{"formula": "YMoN3", "sg": "Cmcm", "xc": "r²SCAN shifted to the HSE06 gap", "refractive index na at 589 nm": 3.46, "index of refraction along b at a wavelength of 589 nm": 2.92, "nc(589 nm)": 3.34}
{"formula": "SrAgBr2Cl", "sg": "P21/m", "xc": "r²SCAN+rVV10 shifted to the HSE06 gap", "refractive index at 589 nm at 30° to the c axis": 1.90, "index of refraction along b at a wavelength of 589 nm": 1.94, "principal refractive index at 589 nm (28° from a)": 1.95}
{"formula": "Ac(OH)2Cl", "sg": "Pnma, no. 62", "xc": "r²SCAN shifted to the HSE06 gap", "refractive index na at 589 nm": 1.80, "index of refraction along b at a wavelength of 589 nm": 1.80, "nc(589 nm)": 1.79}
{"formula": "Na2Mg(H2P2O7)2·4H2O", "sg": "P2_1/m, no. 11", "xc": "r²SCAN+rVV10 shifted to the HSE06 gap", "refractive index along a* (λ = 589 nm)": 1.48, "nc(589 nm)": 1.51, "index of refraction along b at a wavelength of 589 nm": 1.52}